Simulation summary

ScGaO3 (C2/m) by MACE-MPA-0+D3(BJ) (machine-learned potential) => Voigt–Reuss–Hill shear modulus 68.24 GPa, Young's modulus E in the Hill approximation 178.4 GPa
Cd4Se3S (P-43m) by PET-OMAD-S+D3(BJ) (machine-learned potential) => Voigt–Reuss–Hill shear modulus 13.47 GPa, Young's modulus E in the Hill approximation 37.51 GPa, mixing energy relative to CdSe and CdS in the F-43m structure 3.316 meV/atom, VRH Poisson's ratio 0.392, isotropic aggregate VP 3.667 km/s, isotropic aggregate VS 1.544 km/s
Cs2Pd2PtSe4 (Fmmm) by MACE-MPA-0 (machine-learned potential) => Voigt–Reuss–Hill shear modulus 7.21 GPa, Young's modulus E in the Hill approximation 19.20 GPa, highest Γ-point phonon frequency of the simulation cell 232.2 cm⁻¹, mixing energy relative to Cs2Pd3Se4 and Cs2Pt3Se4 in the Fmmm structure -8.587 meV/atom, VRH Poisson's ratio 0.332, isotropic aggregate VP 2.189 km/s
Hf2NbC3 (Immm) by PET-OMat-S (machine-learned potential) => Voigt–Reuss–Hill shear modulus 177.6 GPa, Young's modulus E in the Hill approximation 429.8 GPa, highest Γ-point phonon frequency of the simulation cell 635.7 cm⁻¹, mixing energy relative to HfC and NbC in the Fm-3m structure -23.04 meV/atom, VRH Poisson's ratio 0.210, isotropic aggregate VP 6.600 km/s